DFT results

orthorhombic CoAg2Cu (Pmm2, No. 25), substitutional Mn on the Cu site, dopant: Mn, 25% by HSEsol (remark: doubtful: the cells may be in different spin or electronic states, so their differences needn't come from the stated change) -> DOS within ~0.4 eV of EF 0.272 states/eV per atom, spin polarization ratio near the Fermi energy -12.00 %, total spin magnetic moment of the cell 12.46 μ_B
tetragonal Zr12In3Ga (P4/mmm, No. 123), neutral Zr antisite on the In site (site 1 of 2), supercell of 32 atoms by DFT (r2SCAN) -> DOS within ~0.4 eV of EF 0.949 states/eV per atom
tetragonal Au2Ag3 (I4/mmm, No. 139), substitutional Zn on the Ag site (next to 4 Ag and 8 Au), sublattice concentration 1/15 by hybrid DFT (HSE06) -> DOS within ~0.4 eV of EF 0.213 states/eV per atom
trigonal Rh7Co2 (P-31m, No. 162) by DFT-PBEsol (remark: not the ground state) -> DOS within ~0.4 eV of EF 1.457 states/eV per atom, spin polarization ratio near the Fermi energy 1.16 %, largest atomic spin magnetic moment 1.604 μ_B
monoclinic Nb9Te16Se2 (Cm, No. 8), dopants far apart by AM05 -> DOS within ~0.4 eV of EF 0.467 states/eV per atom
tetragonal HfNbAu (P4/nmm, No. 129), neutral missing Nb atom, supercell of 24 atoms by TM -> DOS within ~0.4 eV of EF 0.758 states/eV per atom
tetragonal PrPd2Si2 (I4/mmm, No. 139) by rev-vdW-DF2+U (remark: not the ground state) -> DOS within ~0.4 eV of EF 1.047 states/eV per atom, spin polarization ratio near the Fermi energy 43.94 %, largest atomic spin magnetic moment 1.809 μ_B
RuRh7 (Fm-3m) by DFT-PBEsol -> DOS within ~0.4 eV of EF 1.280 states/eV per atom
TaMo3 (P4/mmm), W substituting for Mo (site 1 of 4), 1 in 24 by HSE12s -> DOS within ~0.4 eV of EF 0.412 states/eV per atom
tetragonal Nb4N5 (I4/m, No. 87) by MS1 -> DOS within ~0.4 eV of EF 0.221 states/eV per atom
Y3Pd2Si3 (P21/m), Hf substituting for Y (15-fold site), 1 in 12 by DFT (r2SCAN) -> DOS within ~0.4 eV of EF 0.416 states/eV per atom
orthorhombic CoNi3Al4 (Pmmm, No. 47), substitutional Cu on the Co site, sublattice concentration 1/4 by hybrid DFT (HSE06) -> DOS within ~0.4 eV of EF 0.321 states/eV per atom
Ti2Nb2CN3 (P4mm), neutral C-on-N antisite (site 3 of 3), 32-atom cell by hybrid DFT (HSE06) -> DOS within ~0.4 eV of EF 0.332 states/eV per atom
tetragonal Y2CuNi3Ge4 (P-4m2, No. 115), neutral missing Ge atom (site 2 of 3), supercell of 30 atoms by DFT-PBEsol -> DOS within ~0.4 eV of EF 0.520 states/eV per atom
Zr3Ta5C8 (C2/m), neutral Ta vacancy (site 3 of 3), 48-atom cell by DFT-PBEsol -> DOS within ~0.4 eV of EF 0.295 states/eV per atom
orthorhombic Ti2PtAl3 (Imma, No. 74), neutral missing Ti atom (next to 10 Al and 2 Ti), supercell of 24 atoms by DFT (r2SCAN) -> DOS within ~0.4 eV of EF 0.589 states/eV per atom